r²SCAN gives VMnCo2As2 in I-42d a total magnetic moment per atom of 0.67 μ_B/atom.
a learned potential, on a structure that the potential relaxed and DFT didn't gives Li5BO4 in Cmc21 a V_MLIP (MLIP-relaxed geometry, not DFT-relaxed) of 7.88 A^3/atom, a MLFF formation energy E_form of the MLFF-optimised structure without DFT re-optimisation of -2.329 eV/atom and a MLIP energy above competing phases (MLIP-relaxed structure, no DFT relaxation) of 76 meV atom⁻¹.
HSE gives Cs2AuSb in Cmcm a calculated band gap of 1.69 eV.
GGA-PBE gives ordered MgTe0.5S0.5 in P41212 a crystallographic density D_x of 2.95 g/cm3, a signed distance to the hull of all other phases (positive above) of 50 meV atom⁻¹ and a cohesion energy of 3.23 eV/atom.
r2SCAN+rVV10 gives La4NiMn3O12 in C2/m a maximum on-site magnetic moment of 3.60 μ_B, a magnetic polarization J of 0.65 T and an energy of the lowest non-ferromagnetic order relative to the ferromagnetic state of 32 meV per magnetic atom.
GGA-PBE predicts that Cs2O (cesium oxide) in Pnnm has a ΔH_f of -0.91 eV/atom. In the lab, Cs2O (R-3m) shows a formation enthalpy of -82.2 kcal/mol, or -1.188 eV/atom.
r²SCAN predicts that Li3Gd2NiSn2 in Pn-3m has a ΔH_f of -0.49 eV/atom.
r2SCAN+U gives Sr3Bi2Fe2O9 in Aem2 a maximum on-site magnetic moment of 3.77 μ_B, a magnetic polarization J of 0.00 T and an energy of the lowest non-ferromagnetic order relative to the ferromagnetic state of -300 meV per magnetic atom.
r²SCAN predicts that CsIn5Te8 in I-4m2 has a crystallographic density D_x of 5.22 g/cm3, a signed distance to the hull of all other phases (positive above) of 1 meV atom⁻¹ and a cohesion energy of 2.79 eV/atom.
r2SCAN+rVV10 predicts that Cs2PbHgF6 in Fm-3m has a total magnetic moment per atom of 0.00 μ_B/atom.
r²SCAN gives U4FeSi3 in I4/mcm a total magnetic moment per atom of 0.00 μ_B/atom.
r²SCAN predicts that Sr2CuFeO6 in Fm-3m has an average volume per atom of 11.2 A^3/atom.
r2SCAN+U gives BeFe2SCl4 in I41/amd a calculated lowest direct bandgap of 2.79 eV.
r2SCAN+rVV10 gives NiPdTe2 in P-3m1 a crystallographic density D_x of 8.83 g/cm3, a signed distance to the hull of all other phases (positive above) of 38 meV atom⁻¹, a cohesion energy of 3.85 eV/atom and a DOS at the Fermi level of 0.57 per eV per atom.
PBEsol+DMFT at 600 K with a fixed double counting gives CuSnVS4 in Imma (double counting: fixed, kelvin: 600) a DMFT magnetic-ion character of the band-edge states (lesser of the two edge values, 0 if there is no gap or a broad band defines it) of 0.0 %.
r²SCAN predicts that NaFeC2 in Amm2 has a crystallographic density D_x of 3.28 g/cm3, a cohesion energy of 4.80 eV/atom and a DOS at the Fermi level of 0.198 per eV per atom.
r²SCAN predicts that Li2FeO2 in Immm has an average volume per atom of 10.2 A^3/atom.
r²SCAN predicts that NaCuF4 in C2/m has an average volume per atom of 12.5 A^3/atom.
r2SCAN+rVV10 predicts that Th3Pt3Sb4 in R3m has a ΔH_f of -0.94 eV/atom.
r²SCAN predicts that FeCrTiS4 in Imma has a ΔH_f of -1.10 eV/atom.
r2SCAN+U predicts that Ho2CoPa4O14 in P42/mnm (remark: 4f moments left out; the magnetic order is undecided) has a maximum on-site magnetic moment of 2.68 μ_B and a magnetic polarization J of 0.11 T.
GGA-PBE gives RbAlGeO4 in Cc an average volume per atom of 16.6 A^3/atom.
DD-r2SCANH with spin-orbit coupling predicts that half-Heusler LiZnAs in F-43m has a calculated band gap of 1.53 eV. As measured, it has a band gap of 1.51 eV.
r²SCAN gives KTiNi5As2 in P4/mmm an average volume per atom of 15.8 A^3/atom.
HSEsol gives KNa2Be3Sb3 in P3m1 a calculated band gap of 1.10 eV.
r²SCAN gives FeMoO4 (iron(II) molybdate) in I41/a a calculated band gap of 0.28 eV.
r2SCAN+rVV10 predicts that Tl4CdTe3 in Iba2 has a total magnetic moment per atom of 0.00 μ_B/atom.
r²SCAN gives Ca3Au3Sb4 in I-43d a ΔH_f of -0.74 eV/atom.
r2SCANh gives rutile manganese dioxide a r2SCANh band gap of 1.50 eV. As measured, it has a band gap of 0.26 eV (β).
a learned potential, on a structure that the potential relaxed and DFT didn't gives SiB12S in R3m a V_MLIP (MLIP-relaxed geometry, not DFT-relaxed) of 8.82 A^3/atom, a MLFF formation energy E_form of the MLFF-optimised structure without DFT re-optimisation of -0.215 eV/atom and a MLIP energy above competing phases (MLIP-relaxed structure, no DFT relaxation) of -63 meV atom⁻¹.
r²SCAN predicts that Ba2MgO3 in Immm has a B_0 of 85 GPa.
r²SCAN predicts that GdLu2AlC in P4/mmm has a maximum on-site magnetic moment of 6.96 μ_B, a magnetic polarization J of 0.00 T, a modulus of the electron spin polarization P(E_F) of 0.0 % and an energy of the lowest non-ferromagnetic order relative to the ferromagnetic state of -10 meV per magnetic atom.